First-principles data

compound & system & method & length of the shortest O-H···N H-bond, measured from the surface H atom to the acceptor [Å] & largest change in Zr-N bond length on adsorption [Å] & largest change in Zr-C bond length on adsorption [Å] & largest change in C-N bond length on adsorption [Å] \\
\hline
ZrCp(NMe2)3 adsorbed on α-quartz SiO2(0001) with 9.7 geminal silanols per nm² & coverage 0.70 per nm², intact & r²SCAN+rVV10 & 1.75 & 0.045 & -0.016 & 0.012 \\